According to r2SCAN+rVV10, one HF molecule in SiO2 in a low-density amorphous state (saddle point at a single cell's diffusion bottleneck, in an Si11O11 ring, centered 2.77 Å from the closest atom of the guest-free glass, closest contact d(H–O) = 1.93 Å) (remark: the glass is a bond-switching model; one of the path's saddles is unconfirmed, so the barrier may be too low; a lower path may be missing) has a highest harmonic frequency from the guest-only partial Hessian of 3880 cm-1, a 2nd highest harmonic frequency from the guest-only partial Hessian of 540 cm-1, a 3rd highest harmonic frequency of the guest (host atoms fixed) of 350 cm-1, a harmonic wavenumber ν̃ of the 4th highest guest mode in a rigid glass matrix of 110 cm-1 and a harmonic wavenumber ν̃ of the 5th highest guest mode in a rigid glass matrix of 90 cm-1. According to r2SCAN+rVV10, one CH4 molecule in hydrogenated amorphous silicon carbonitride (SiCN:H) with 39% H (modelled as Si36N22C28H54) (at one cell's lowest site, centred 2.17 Å from the nearest atom of the undisturbed glass, closest contact H to H 2.11 Å, at rest) (remark: the glass is a bond-switching model) has a harmonic wavenumber ν̃ of the 13th highest guest mode in a rigid glass matrix of 140 cm-1 and a harmonic wavenumber ν̃ of the 14th highest guest mode in a rigid glass matrix of 110 cm-1. At the r2SCAN+rVV10 level, one H2O molecule in methylated silica glass (SiCOH) with three Si atoms for every two methyl groups (simulation cell Si27C18O45H54) (at one cell's bottleneck, in a ring of 7 Si and 7 O atoms, centred 2.22 Å from the nearest atom of the undisturbed glass, closest contact H to H 1.95 Å, at the transition state) (remark: the glass is a bond-switching model; a lower path may be missing) shows a highest harmonic frequency from the guest-only partial Hessian of 3880 cm-1, a 2nd highest harmonic frequency from the guest-only partial Hessian of 3790 cm-1, a 3rd highest harmonic frequency of the guest (host atoms fixed) of 1560 cm-1, a harmonic wavenumber ν̃ of the 4th highest guest mode in a rigid glass matrix of 440 cm-1, a harmonic wavenumber ν̃ of the 5th highest guest mode in a rigid glass matrix of 400 cm-1 and a harmonic wavenumber ν̃ of the 6th highest guest mode in a rigid glass matrix of 280 cm-1. At the r2SCAN+rVV10 level, one CH4 molecule in amorphous SiO2 with one OH group to six Si (modelled as Si36O75H6) (at one cell's lowest site, centred 3.13 Å from the nearest atom of the undisturbed glass, closest contact H to O 2.43 Å, at rest) (remark: the glass is a bond-switching model) shows a harmonic wavenumber ν̃ of the 7th highest guest mode in a rigid glass matrix of 1320 cm-1, a harmonic wavenumber ν̃ of the 8th highest guest mode in a rigid glass matrix of 1320 cm-1, a harmonic wavenumber ν̃ of the 9th highest guest mode in a rigid glass matrix of 1310 cm-1, a harmonic wavenumber ν̃ of the 10th highest guest mode in a rigid glass matrix of 250 cm-1, a harmonic wavenumber ν̃ of the 11th highest guest mode in a rigid glass matrix of 220 cm-1 and a harmonic wavenumber ν̃ of the 12th highest guest mode in a rigid glass matrix of 180 cm-1. According to r2SCAN+rVV10, one CH4 molecule in organosilicate glass (SiCOH) with one methyl group to each Si (modelled as Si22C22O33H66) (at one cell's bottleneck, centred 1.88 Å from the nearest atom of the undisturbed glass, closest contact H to H 2.06 Å, at the transition state) (remark: the glass is a bond-switching model; what the saddle joins is unconfirmed; the top is approximate, as no saddle converged) has a harmonic wavenumber ν̃ of the 13th highest guest mode in a rigid glass matrix of 140 cm-1 and a harmonic wavenumber ν̃ of the 14th highest guest mode in a rigid glass matrix of 100 cm-1. According to r2SCAN+rVV10, one N2 molecule in H-free amorphous silicon oxycarbide with 9 at.% C (Si42C10O64 model) (static structure, most stable location in one simulation box, center-to-nearest-atom distance in undisturbed glass: 3.45 Å, shortest contact: N···O 3.27 Å) (remark: the glass is a bond-switching model; for the intact gas, which may also react with the glass) has a highest harmonic frequency from the guest-only partial Hessian of 2490 cm-1, a 2nd highest harmonic frequency from the guest-only partial Hessian of 100 cm-1, a 3rd highest harmonic frequency of the guest (host atoms fixed) of 80 cm-1, a harmonic wavenumber ν̃ of the 4th highest guest mode in a rigid glass matrix of 60 cm-1 and a harmonic wavenumber ν̃ of the 5th highest guest mode in a rigid glass matrix of 50 cm-1. According to r2SCAN+rVV10, one HCl molecule in P-doped silica glass (PSG, atomic P/Si = 1/8, Si32P4O74 supercell) (static structure, most stable location in one simulation box, center-to-nearest-atom distance in undisturbed glass: 2.68 Å, shortest contact: H···O 1.59 Å) (remark: the glass is a bond-switching model; for the intact gas, which may also react with the glass) has a highest harmonic frequency from the guest-only partial Hessian of 2060 cm-1, a 2nd highest harmonic frequency from the guest-only partial Hessian of 840 cm-1, a 3rd highest harmonic frequency of the guest (host atoms fixed) of 660 cm-1, a harmonic wavenumber ν̃ of the 4th highest guest mode in a rigid glass matrix of 180 cm-1, a harmonic wavenumber ν̃ of the 5th highest guest mode in a rigid glass matrix of 140 cm-1 and a harmonic wavenumber ν̃ of the 6th highest guest mode in a rigid glass matrix of 50 cm-1. At the r2SCAN+rVV10 level, one NH3 molecule in hydrogenated amorphous carbon (a-C:H) with 36% H (modelled as C96H54) (at one cell's lowest site, centred 2.6 Å from the nearest atom of the undisturbed glass, closest contact H to H 2.43 Å, at rest) (remark: the glass is a bond-switching model; for the intact gas, which may also react with the glass) shows a highest harmonic frequency from the guest-only partial Hessian of 3530 cm-1, a 2nd highest harmonic frequency from the guest-only partial Hessian of 3510 cm-1, a 3rd highest harmonic frequency of the guest (host atoms fixed) of 3390 cm-1, a harmonic wavenumber ν̃ of the 4th highest guest mode in a rigid glass matrix of 1640 cm-1, a harmonic wavenumber ν̃ of the 5th highest guest mode in a rigid glass matrix of 1630 cm-1 and a harmonic wavenumber ν̃ of the 6th highest guest mode in a rigid glass matrix of 1050 cm-1.